Simulation summary

crystal  symmetry  case  theory  mean B 1s core-electron binding energy (CEBE) neglecting final-state effects [eV]  largest initial-state B 1s core-level shift between any two sites [eV]
calcite-type GaBO3  R-3c  element: B  r2SCAN, initial state alone  186.25  0.00